Simulation summary

r2SCAN molecular dynamics gives one impact of a neutral 15 eV He atom on bare W(100) (incident along the normal, on a line that passes 0.81 Å from W at the top and 1.67 Å from W 1.5 Å below the top, slab at 0 K, at the moment of the greatest force on the projectile) (remark: one trajectory, not a mean) a force on the projectile of 39.4 eV/Å, a distance from the projectile to the nearest W atom of 1.21 Å, a depth of the projectile (below the host's highest atom, negative above it) of -0.77 Å and a kinetic energy of the projectile of 5.65 eV. r2SCAN molecular dynamics gives one impact of a neutral 25 eV He atom on bare monoclinic HfO2(-111) (incident along the normal, aimed at a point 0.1 Å from the highest Hf atom, on a line that passes 1.69 Å from O at the top and 0.10 Å from Hf 0.9 Å below the top, slab at 0 K, at the moment of the greatest force on the projectile) (remark: one trajectory, not a mean) a force on the projectile of 102.9 eV/Å, a distance from the projectile to the nearest Hf atom of 1.01 Å, a depth of the projectile (below the host's highest atom, negative above it) of -0.10 Å and a kinetic energy of the projectile of 0.15 eV.